DFT results

Compound & Symmetry & Theory & Colour CIELAB (L*) & Colour CIELAB (a*) & Colour CIELAB (b*) & Colour CIELAB (C*) \\
\hline
hexagonal AlCo$_2$La & No. 194 & DFT-r2SCAN & 78 & 3 & 8 & 8 \\
orthorhombic Ni$_4$Y$_3$ & No. 71 & DFT-r2SCAN & 81 & 1 & 2 & 2 \\
GeP & R3m & r2SCAN+rVV10 & 67 & 0.00 & -5 & 5 \\
monoclinic Sn$_2$Au$_7$Ge$_2$ & No. 12 & DFT-r2SCAN & 89 & -1 & 4 & 4 \\
monoclinic BiSc$_6$As$_3$P$_2$ & No. 12 & DFT-r2SCAN & 71 & 0.00 & 0.00 & 1 \\
tetragonal Mg$_3$SrBa$_2$ & No. 123 & DFT-r2SCAN & 79 & -3 & -1 & 3 \\
cubic PtLaSr$_2$O$_6$ & No. 225 & DFT-r2SCAN & 38 & 2 & -7 & 7 \\
rhombohedral Pt$_2$PdRh & No. 166 & DFT-r2SCAN & 89 & 0.00 & 3 & 3 \\
La3InGa2 & P4/mmm & DFT-r2SCAN & 83 & -5 & 1 & 5 \\
hexagonal IrRhTa & No. 194 & DFT-r2SCAN & 80 & -3 & 2 & 4 \\
FeCoGa2 & P4/mmm & DFT-r2SCAN & 71 & 6 & 2 & 7 \\
Mg5Au3In & P63/mcm & DFT-r2SCAN & 92 & -1 & 4 & 4 \\